{"compound": "rutile SnO2", "system": "gallium-zinc pair (GaSn–ZnSn), charge -2, spin 1/2, about Cs symmetry, nucleus: Sn with 6 O at 2.06 to 2.07 Å, 4.82 Å from the atom with the most spin, mean of 2 alike", "method": "r2SCAN on HSE06 geometries", "remark": "the isotropic part lacks core polarization", "¹¹⁹Sn isotropic hyperfine parameter [MHz]": 14.1, "A_dip(¹¹⁹Sn) (A∥ = A_iso + 2A_dip) [MHz]": -0.68}